Simulation summary

low-density amorphous InGaZnO4 (4.75 g/cm³), Ga atom (bonded to 4 O; 3.32 Å from the defect) at an O vacancy holding two H (charge +2; as one H on metal and a hydroxyl; the missing O was bonded to 1 Ga and 2 Zn; nearest metals Ga at 1.8 Å, Zn at 2.5 Å, Zn at 2.8 Å, In at 3.1 Å and Ga at 3.7 Å) by LAK on r2SCAN geometries (remark: such values missed their lab check; a learned potential made the glass) -> ⁷¹Ga quadrupolar coupling constant C_Q 20.3 MHz
amorphous In-Ga-Zn oxide (In:Ga:Zn = 1:2:1), Ga atom (bonded to 5 O; to 4 O without the defect; 3.26 Å from the defect) at an O vacancy (charge +2; the missing O was bonded to 3 Ga; nearest metals Ga at 2.5 Å, Ga at 2.7 Å, Ga at 3.3 Å, Zn at 3.3 Å and Zn at 3.4 Å) by HSE06 on r2SCAN geometries (remark: such values missed their lab check; a learned potential made the glass; includes a lasting rearrangement of the glass) -> ⁷¹Ga quadrupolar coupling constant C_Q 23.6 MHz
amorphous oxide with a metal composition of In:Ga:Zn = 5:1:6, Ga atom (neighbours O at 1.83, 1.86 and 1.89 Å; H at 1.61 Å; nearest metal In at 3.02 Å; 1.61 Å from the defect) at an O vacancy holding two H (charge 0; as two H on metals; the missing O was bonded to 1 In, 1 Ga and 1 Zn; nearest metals Zn at 1.9 Å, Ga at 1.9 Å, In at 2.3 Å, Zn at 3.4 Å and Zn at 3.5 Å) by r2SCAN (remark: such values missed their lab check; a learned potential made the glass) -> ⁷¹Ga quadrupolar coupling constant C_Q -15.0 MHz, asymmetry parameter η of the electric field gradient tensor 0.61
amorphous Ga-Zn oxide (Ga:Zn = 2:1), Ga atom (bonded to 4 O at 1.83 to 1.90 Å), defect-free, quenched sample 2 by LAK on r2SCAN geometries (remark: such values missed their lab check; a learned potential made the glass) -> ⁷¹Ga quadrupolar coupling constant C_Q -15.0 MHz